First-principles data

Fe$_{4}$Pt$_{5}$ (I4/mmm)
functional: DFT-HSE06
total magnetic moment per atom: 1.78 μB per atom

NpOSe (P4/nmm)
functional: DFT-r2SCAN
total magnetic moment per atom: 1.00 μB per atom

CoGaGe(001) surface (P4/nmm), 10.9 Å film
functional: DFT-HSE06
total magnetic moment per atom: 0.33 μB per atom

Ti2VSn, (110) film, about 12 Å thick (on the ordered crystal's own axes), with Si for the outermost Sn
functional: BEEF-vdW
remark: doubtful: the cells may be in different spin or electronic states, so their differences needn't come from the stated change
total magnetic moment per atom: 0.31 μB per atom

Co$_{4}$Ni (I4/mmm)
functional: DFT-PBEsol
total magnetic moment per atom: 1.41 μB per atom

Fe$_{2}$VW(110) surface (P4/mmm), 5.8 Å film
functional: DFT-PBEsol
remark: doubtful
total magnetic moment per atom: 0.18 μB per atom

AgAl$_{2}$Mn (P4/mmm)
functional: DFT-PBEsol
total magnetic moment per atom: 0.47 μB per atom

C$_{2}$NiPu(010) surface (Amm2), 4.5 Å film
functional: PBEsol+SOC
total magnetic moment per atom: 1.25 μB per atom

Mg$_{5}$O$_{6}$V(010) surface (C2/m), 4.5 Å film
functional: DFT-r2SCAN
total magnetic moment per atom: 0.18 μB per atom

CePd2Al3In5 (Cm)
functional: MGGAC
total magnetic moment per atom: 0.10 μB per atom

Co$_{4}$FeGa$_{5}$ (P4/mmm)
functional: N12
total magnetic moment per atom: 0.00 μB per atom

Rb2LiCrBr6 (P-3m1)
functional: DFT-HSE06
total magnetic moment per atom: 0.30 μB per atom

CoCuRu, thin (10-10)-oriented layer, about 9 Å thick
functional: HISS
total magnetic moment per atom: 1.17 μB per atom

Co$_{2}$Cu$_{5}$(100) surface (Immm), 4.9 Å film
functional: DFT-PBEsol
total magnetic moment per atom: 0.48 μB per atom

Co$_{3}$Ni$_{2}$Pt, thin (100)-oriented layer, about 11 Å thick (on the ordered crystal's own axes), with Pd for the outermost Ni
functional: BEEF-vdW
total magnetic moment per atom: 1.12 μB per atom

V4Pd4Ag3Au (C2)
functional: WC
total magnetic moment per atom: 0.00 μB per atom

Ba$_{2}$CuGe$_{2}$O$_{7}$ (P-42$_{1}$m)
functional: DFT-r2SCAN
total magnetic moment per atom: 0.08 μB per atom

Ba2CrNbO6 (Fm-3m)
functional: DD-r²SCANH
remark: not the ground state
total magnetic moment per atom: 0.30 μB per atom

Cs4RhO4 (I4/m), (100) surface, 17.2 Å film
functional: SCAN+rVV10
remark: not the ground state
total magnetic moment per atom: 0.33 μB per atom

Sr3Co2O4Cl2 (I4/mmm), (101) surface, 7.6 Å film
functional: HSE12s
remark: doubtful: the run may have ended in a false, metastable or unconverged electronic or spin state
total magnetic moment per atom: 0.36 μB per atom

Co2Ni2Cu (P-3m1)
functional: DFT-HSE06
total magnetic moment per atom: 1.10 μB per atom

Pt8Ni (I4/mmm)
functional: GAM
total magnetic moment per atom: 0.38 μB per atom

DyTiGe, (001) film, about 8 Å thick, with Sc for the outermost Dy
functional: HLE17
total magnetic moment per atom: 0.30 μB per atom

Al$_{5}$MnPd$_{4}$(101) surface (P4/mmm), 11.8 Å film
functional: DFT-HSE06
total magnetic moment per atom: 0.35 μB per atom

GaInLa$_{6}$Mn$_{2}$S$_{14}$ (P3)
functional: TASK
remark: not the ground state
total magnetic moment per atom: 0.42 μB per atom

Co$_{2}$GeRuSi$_{2}$(110) surface (P4mm), 8.1 Å film
functional: DFT-PBEsol
total magnetic moment per atom: 0.02 μB per atom

O$_{16}$TiV$_{7}$ (P1)
functional: DFT-r2SCAN
total magnetic moment per atom: 0.29 μB per atom

thortveitite-type manganese(II) diarsenate(110) surface, 10.4 Å film
functional: PBEsol+SOC
remark: not the ground state
total magnetic moment per atom: 0.91 μB per atom

Co$_{2}$Fe$_{13}$Ir (P4/mmm)
functional: DFT-HSE06
total magnetic moment per atom: 2.63 μB per atom

AlCo$_{2}$Ni(100) surface (I-4m2), 5.4 Å film
functional: DFT-HSE06
total magnetic moment per atom: 0.96 μB per atom

Ni$_{2}$Pt (Cmcm)
functional: DFT-HSE06
total magnetic moment per atom: 0.72 μB per atom

CoGa$_{2}$Ir(110) surface (P4/mmm), 4.2 Å film
functional: DFT-PBEsol
total magnetic moment per atom: 0.31 μB per atom